DFT results

RPBE//rev-vdW-DF2 predicts that the CH3C(CH3)O + O → CH3C(CH2)O + OH reaction with all species adsorbed on Ru(0001) (remark: not checked against measurements) has a reaction energy (each species adsorbed separately) of 0.18 eV.

RPBE//r2SCAN+rVV10 predicts that the reaction AlMe2(OiPr) → C5H12AlO* + H* (by C-H scission; AlMe2(OiPr) = isopropoxodimethylaluminium) on bare Mo(110) (1.12 nm² cell) (remark: not checked against measurements; other bonds change too) has a reaction energy (from the separated reactants to the adsorbed products) of -1.66 eV.